Compound	Symmetry	System	experimental value	Theory	Remark	Result
tetragonal Cu1 In1 S4 Si1 (110) surface	I-4, No. 82	outermost layer S, subsurface Si, from the bulk band edges	-	r2SCAN meta-GGA	-	conduction band minimum below the vacuum level 4.21 eV
Bi4GeTe7	P-3m1	neutral Ge vacancy, Ge-rich	-	r2SCAN+rVV10	-	ΔE_f 0.54 eV
tetragonal Cd1 Ni2 Pr2 (100) surface	P4/mbm, No. 127	outermost layer Pr, subsurface Ni	-	r2SCAN meta-GGA	-	outward displacement of the outermost Pr atoms relative to the slab centre -0.04 angstrom
cubic calcium difluoride (CaF2)	Fm-3m, No. 225	O_F-V_Ca pair	-	HSE06 hybrid DFT	O_F–v_Ca(-3) may not be converged; O_F–v_Ca can rearrange into a lower defect	(2−/3−) level relative to the valence band maximum 6.21 eV; (2−/3−) level's depth below the conduction band minimum 3.24 eV
tetragonal hafnium(IV) silicate (HfSiO4)	I4_1/amd, No. 141	V_Hf-H_i pair	-	HSE06 hybrid DFT	v_Hf–H_i(-5) may not be converged	metastable (4−/5−) level relative to the valence band maximum 4.85 eV; metastable (4−/5−) level's depth below the conduction band minimum 2.39 eV
rock salt lead monotelluride (100) surface	Fm-3m, No. 225	outermost layer PbTe, subsurface PbTe, from the bulk band edges	PbTe (cubic, Fm-3m): electron affinity 4.6 eV (298 K)	HSE06 hybrid DFT	-	conduction band minimum below the vacuum level 3.75 eV
B-diniobium pentoxide	-	point defect C_O, 8f (0.11, 0.45, 0.97)	-	HSE06 hybrid DFT	further charges may be stable	(4+/1+) level relative to the valence band maximum 3.23 eV; (4+/1+) level's depth below the conduction band minimum 0.87 eV; (1+/2−) level relative to the valence band maximum 3.36 eV; (1+/2−) level's depth below the conduction band minimum 0.74 eV
CoMnO3	R-3	(10-14) surface, ending in O over 2 O	-	r2SCAN+U	-	sphere-integrated magnetic moment of the topmost manganese atoms 2.60 μ_B; sphere-integrated magnetic moment of the topmost cobalt atoms 2.50 μ_B